DFT results

When Bi on Ga's site in β-Ga2O3 in C2/m (in its lowest form at each charge) is calculated with DD-r2SCAN (remark: not checked against measurements), the relaxation volume of the defect with charge +1, electron chemical potential at the VBM is 13.3 Å³ and the defect relaxation volume in charge state +1 at EF = E_CBM is 20.4 Å³.

We ran RPBE on Ti_Cu in theta-CuAl2 in I4/mcm (remark: not checked against measurements) and found that its V_rel is 11.0 Å³, its formation energy sensitivity to equibiaxial tensile strain in the (001) plane, ∂E_form/∂ε is -87 meV/% and its dE_f/dε (uniaxial stress ∥ [100], tensile ε > 0) is -28 meV/%.